When Sn2SeS (P4/mmm, tetragonal) is calculated with SevenNet-0 (machine-learned potential) (remark: doubtful: the cell and its end members may not have kept one structure), the alloy formation enthalpy from the Fm-3m parent compounds SnSe and SnS is 11.95 meV/atom. When Sn4Se3S (Pm-3m, cubic) is calculated with SevenNet-0 (machine-learned potential) (remark: doubtful: the cell and its end members may not have kept one structure), the alloy formation enthalpy from the Fm-3m parent compounds SnSe and SnS is 9.044 meV/atom.